The initial uptake of tetrakis(dimethylamido)hafnium after the inhibitor acetylacetone (enol) (100 Pa; a layer with a one-molecule gap in each cell wherever it stays) on pristine Mo(110) compared to a-HfO2 with a surface OH density of 6.7 per nm² (precursor at 10 Pa) was studied in transition-state theory on r²SCAN+rVV10 (no better than guessing on published processes) (remark: this method missed its lab check on sticking probabilities; first steps on ideal surfaces, not a film's selectivity; one patch of a glass that a learned potential made; the limits are for a further step that takes 1 s or no time; this approach missed its lab check on selectivity; uptake on HfO2 is rough; uptake on Mo(110) is rough), where its log10 uptake-rate ratio, Mo(110) over HfO2, at 150 °C (lower bound) equals -1.5, its log10 uptake-rate ratio, Mo(110) over HfO2, at 250 °C (lower bound) equals -1.2, its log10 uptake-rate ratio, Mo(110) over HfO2, at 350 °C (lower bound) equals -0.9, its upper limit of the common logarithm of the uptake rate on Mo(110) divided by that on HfO2, 150 °C equals 9.2, its upper limit of the common logarithm of the uptake rate on Mo(110) divided by that on HfO2, 250 °C equals 8.2 and its upper limit of the common logarithm of the uptake rate on Mo(110) divided by that on HfO2, 350 °C equals 6.9.